With r2SCAN, we obtain for a P–S defect pair (P_Si–S_C) in 4H-SiC (4H polytype, charge +1, Cs symmetry, local vibrational mode: the 3rd highest of 3, mostly of atoms other than the defect's P, in a phonon gap) a mode KE fraction on one C at 1.80 Å from defect P (higher of 2 values) of 0.43, a lesser of the fractional contributions to the mode kinetic energy from the 2 C neighbours 1.80 Å away from the P of the defect of 0.13, a mode KE fraction on one Si at 2.48 Å from defect P (higher of 2 values) of 0.12, a fraction of the mode's kinetic energy on a C atom 1.81 Å from the defect's P atom of 0.05 and a lesser of the fractional contributions to the mode kinetic energy from the 2 Si neighbours 2.48 Å away from the P of the defect of 0.04.
With r2SCAN, we obtain for a W–H defect pair (W_Hf–H_i) in HfZrO4 [#7] (polar orthorhombic phase, Hf and Zr in alternate (001) planes, charge -1, C1 symmetry, local vibrational mode: the 2nd highest of 3) a kinetic energy distribution (KED) fraction for the H atom in the defect of 0.98.
With r2SCAN, we obtain for a C–Ca defect pair (C_Al–Ca_Al) in sapphire (Al2O3) (charge -3, C1 symmetry, local vibrational mode: the only one found about its light atoms) a kinetic energy distribution (KED) fraction for the C atom in the defect of 0.55, a fractional contribution to the kinetic energy of the mode from one oxygen atom located 1.41 Å from the defect carbon of 0.34, a fractional contribution to the kinetic energy of the mode from one oxygen atom located 1.48 Å from the defect carbon of 0.05 and a polar angle θ of the displacement relative to c (defect C) of 55 degrees.
With r2SCAN, we obtain for a N–N defect pair (N_i–N_i) in AlN (charge -1, C1 symmetry, local vibrational mode: the 2nd highest of 3 found about its light atoms, mainly a stretch of N-N) (remark: the defect has a further local mode, which wasn't calculated) a proportion of the vibrational mode's kinetic energy carried by the other atom of the defect's N pair of 0.51, a modal KE fraction (N neighbor, 1.44 Å from defect N) of 0.40, a fractional contribution to the kinetic energy of the mode from one aluminum atom located 1.80 Å from the defect nitrogen of 0.03 and an inclination to the c axis of the motion of the other atom of the defect's nitrogen pair of 84 degrees.
With r2SCAN, we obtain for an Al–Li defect pair (Al_Zn–Li_Zn) in ZnSe (charge 0, Cs symmetry, local vibrational mode: the highest of 6, mainly a stretch of Se-Li) a kinetic energy distribution (KED) fraction for the Li atom in the defect of 0.93, a fraction of the mode's kinetic energy on a Se atom 2.47 Å from the defect's Li atom of 0.04 and a vibration angle of the defect's Li atom from a ⟨111⟩ direction of 18 degrees.
With r2SCAN, we obtain for a Hf–O defect pair (Hf_Y–O_i) in C-type Y2O3 (charge -2, C1 symmetry, local vibrational mode: the 3rd highest of 3, mostly of atoms other than the defect's O) (remark: may lie within the host's longitudinal optical band) a modal KE fraction (O neighbor, 2.65 Å from defect O) of 0.21, a modal KE fraction (O neighbor, 2.72 Å from defect O) of 0.10, a modal KE fraction (O neighbor, 2.58 Å from defect O) of 0.06 and a kinetic energy distribution (KED) fraction for the O atom in the defect of 0.03.
Calculations on a S–H defect pair (S_As–H_i) in CuAu-I ordered InGaAs2 [#115] (In and Ga in alternate (001) planes (the real alloy is mostly random), charge 0, Cs symmetry, local vibrational mode: the 3rd highest of 5, a bend or wag of H across its bond to Ga) with r2SCAN yield a kinetic energy distribution (KED) fraction for the H atom in the defect of 0.99 and a polar angle θ of the displacement relative to c (defect H) of 40 degrees.
With r2SCAN, we obtain for an O–O defect pair (O_i–O_i) in A-type La2O3 (charge -2, at a 6-fold site of O, C1 symmetry, local vibrational mode: the 4th highest of 6) (remark: may lie within the host's longitudinal optical band) a kinetic-energy weight of the mode on the O neighbor 2.65 Å from the defect's O that ranks first of 4 such atoms of 0.20, a kinetic-energy weight of the mode on the O neighbor 2.65 Å from the defect's O that ranks 2nd of 4 such atoms of 0.14, a mode KE fraction on an O neighbour at 2.66 Å from the defect O (higher value of 2 such neighbours) of 0.13, a fractional contribution to the mode kinetic energy from the defect's oxygen closest to lanthanum of 0.12, a fractional contribution to the mode kinetic energy from the lesser contributor of 2 oxygen atoms 2.66 Å from the defect's oxygen of 0.07 and a share of the mode's kinetic energy on an O 2.65 Å from the defect's O, the 3rd highest in share of 4 such of 0.06.
Calculations on a B–Li defect pair (B_Ga–Li_Ga) in GaN (charge -2, C1 symmetry, local vibrational mode: the 3rd highest of 8 found about its light atoms, in a phonon gap) with r2SCAN (remark: further local modes may be missing) yield a kinetic energy distribution (KED) fraction for the B atom in the defect of 0.26, a fractional contribution to the kinetic energy of the mode from one nitrogen atom located 1.70 Å from the defect boron of 0.22, a fractional contribution to the kinetic energy of the mode from one nitrogen atom located 1.55 Å from the defect boron of 0.14, a fractional contribution to the kinetic energy of the mode from one nitrogen atom located 1.72 Å from the defect boron of 0.13, a fractional contribution to the kinetic energy of the mode from one nitrogen atom located 1.69 Å from the defect boron of 0.04 and a kinetic energy fraction of the mode localized on a Li atom near the defect of 0.03.
Calculations on Ga on Si's site next to interstitial O in zinc-blende SiGe [F-43m] (an ordered alloy, charge -1, Cs symmetry, local vibrational mode: the 3rd highest of 3, in a phonon gap) with r2SCAN yield a kinetic energy distribution (KED) fraction for the O atom in the defect of 0.26, a mode kinetic energy fraction on the larger contributor of 2 nearby Ge atoms of 0.13, a fractional contribution of a nearby germanium atom to the kinetic energy of the mode (lesser of 2 such contributions) of 0.13, a fraction of the mode's kinetic energy on a Si atom 1.61 Å from the defect's O atom of 0.11, a kinetic energy fraction of the mode localized on a Ga atom near the defect of 0.04 and a vibration angle of the defect's O atom from a ⟨100⟩ direction of 20 degrees.
With r2SCAN, we obtain for a Si–vacancy defect pair (Si_In–V_P) in InP (charge 0, Cs symmetry, local vibrational mode: the 5th highest of 6, in a phonon gap) a kinetic energy distribution (KED) fraction for the Si atom in the defect of 0.33, a fraction of the mode's kinetic energy on a P atom 2.38 Å from the defect's Si atom of 0.14, a mode kinetic energy fraction on the top contributor of 3 nearby In atoms of 0.11, a mode kinetic energy fraction on the 2nd-largest contributor of 3 nearby In atoms of 0.07, a fractional contribution of a nearby indium atom to the kinetic energy of the mode (3rd highest of 3 such contributions) of 0.06 and a mode KE fraction on one P at 2.36 Å from defect Si (higher of 2 values) of 0.03.
With r2SCAN, we obtain for a Si–Te defect pair (Si_Al–Te_As) in AlAs (charge 0, C3v symmetry, local vibrational mode: the 2nd highest of 3, mostly of atoms other than the defect's Si, 2-fold degenerate, in a phonon gap) a kinetic energy distribution (KED) fraction for the Si atom in the defect of 0.04.